First-principles data

Q: What does r²SCAN give for Y3Ni in Cmcm (elements: metals)?
A: The lowest formation energy of an AB + BA antisite defect pair is 3.73 eV.

Q: What does r²SCAN give for Ta16S31 in R3m?
A: The K0 is 37 GPa.

Task: estimate the r2SCAN+D4 result for Ta3V3MoSe14 in R3.
Answer: shear modulus μ 24 GPa and Young's modulus of elasticity 60 GPa

Task: estimate the r²SCAN result for tristrontium silicate(10-10) in P6_3mc, hexagonal.
Answer: ionization energy 4.31 eV

Q: What does r²SCAN give for W3Mo2N6 in P63/mcm?
A: The magnetic moment is 0.00 Bohr magnetons per atom.

Task: estimate the r2SCAN+U result for Cu3Mn2Ta2O12(210) in Pn-3, cubic (remark: perhaps lowered by a distortion).
Answer: surface energy per unit area 1.62 J m-2

Task: estimate the r2SCAN+rVV10 result for Ag2MgSiSe4 in I-42m, tetragonal.
Answer: K0 57 GPa

Task: estimate the r²SCAN result for Tl4Sr8AuNb11O40 in P4/m, tetragonal.
Answer: atomic volume 14.6 Å^3/atom

Task: estimate the r2SCAN+rVV10 result for CsSnSe2S(100) in P-1, triclinic.
Answer: surface energy per unit area 0.29 J m-2

Q: What does r²SCAN give for Y2IrGe in P2_1/m, monoclinic?
A: The magnetic moment is 0.00 Bohr magnetons per atom.

Task: estimate the r2SCAN+rVV10, against HSE06's band edges result for the H_i defect in Hg2SbF6 in P-1, triclinic.
Answer: defect donor level below the conduction band edge 0.26 eV, defect acceptor level above the valence band edge 0.57 eV, deepest defect transition level, from the nearer of the VBM and CBM 0.26 eV and E_f(H_i⁺, EF = E_VBM) 0.89 eV

Task: estimate the HSE result for Zn7HfPO4N5 in Cc, monoclinic.
Answer: E_form -1.03 eV/atom

Task: estimate the r²SCAN result for LuNiGe(201) in Pnma, orthorhombic (spin-restricted).
Answer: surface energy per unit area 1.60 J m-2

Q: What does r²SCAN give for diplatinum silicide in I4/mmm, tetragonal?
A: The ρ is 14.99 g/cm^3, the crystal binding energy relative to isolated atoms is 6.11 eV/atom and the DOS at the Fermi level is 0.23 per eV per atom.
Experiment gives it a density of 15.196 g/cm³ (α, ZrH2 type, at 34 at.% Si, X-ray density).

Task: estimate the r2SCAN+rVV10 result for In4Se5S in I-4m2.
Answer: K0 49 GPa

Q: What does HSE give for Cu2Al2Si3P4Se4 in P-4, tetragonal?
A: The calculated band-gap energy is 1.95 eV.